Σ37 (743)[-111] symmetric tilt grain boundary in bcc Nb / r²SCAN + Landauer transport (remark: this method missed its lab check; may depend on the cell's size) / specific resistance (resistance × area): 0.552 fΩ m² / average probability of electron reflection: 51.0 % / Landauer–Büttiker conductance per unit area: 0.9229 ×10¹⁵ S/m²
junction of (110)-oriented bcc W with (111)-oriented fcc Ir, listed from the bottom up, matched at 14:15 surface cells, strained by up to 1.4%, each crystal's close-packed rows turned from the last one's by 11° / PBEsol with spin–orbit coupling + Landauer transport (remark: the same calculation in r2SCAN missed its lab check; an idealized interface) / specific resistance (resistance × area): 1.49 fΩ m² / mean probability of electron backscattering into the lower W for incidence from that side: 46.1 % / mean electron reflection probability for incidence from the upper Ir: 76.9 % / Landauer–Büttiker conductance per unit area: 0.4134 ×10¹⁵ S/m²